DFT results

We ran DFT (r2SCAN) on MgBi$_{2}$O$_{5}$ [P2$_{1}$/c] and found that its V/N is 14.6 Å^3/atom.
We ran DFT (r2SCAN) on VFe3Si2 [P-3m1] and found that its V/N is 10.8 Å^3/atom.
We ran r2SCAN+rVV10 on MgPbBaTe$_{3}$ [P2$_{1}$/m] and found that its V/N is 37.3 Å^3/atom.
We ran DFT (r2SCAN) on AcFrO$_{2}$ [P6$_{3}$/mmc] and found that its V/N is 23.5 Å^3/atom.
We ran DFT (r2SCAN) on Na$_{8}$P$_{2}$S [C2/m] and found that its V/N is 22.6 Å^3/atom.
We ran DFT (r2SCAN) on PtAc$_{2}$CaO$_{6}$ [P2$_{1}$/c] and found that its V/N is 14.4 Å^3/atom.
We ran DFT (r2SCAN) on Sn$_{2}$Hf$_{3}$S$_{8}$ [C2/m] and found that its V/N is 24.9 Å^3/atom.
We ran r2SCAN+rVV10 on C$_{12}$H$_{13}$NO [P2$_{1}$] and found that its V/N is 8.6 Å^3/atom.